Crystal & System & Method & Remark & net Ru loading per cycle at T = 200 °C [atoms/nm²] \\
\hline
thermal ALD of ruthenium films on Ru(10-15) from the diene complex Ru(dmbd)(CO)3 with H2O as the second reactant & doses: 10 Pa for 2 s then 100 Pa for 10 s, with 5 s purges, dmbd: 2,3-dimethylbutadiene & a mean-field microkinetic model on RPBE//rev-vdW-DF2 (worse than guessing on published processes) & this model missed its lab check; every site acts as a step edge in the model; the precursor already loosens a ligand as it lands; the model has no sink for the precursor's carbon, so any that stays limits growth; no growth of Ru; that may be false, as this functional puts deposition too far uphill & 0.00 \\